DFT results

crystal & symmetry & theory & remark & mixing energy relative to Tl$_{2}$SCl$_{6}$ and Tl$_{2}$SBr$_{6}$ in the Fm$\bar{3}$m structure [meV atom⁻¹] \\
\hline
Tl2SBr3Cl3 & Fmm2 & PET-OMAD-S (machine-learned potential) & doubtful: the cell and its end members may not have kept one structure & 3.561 \\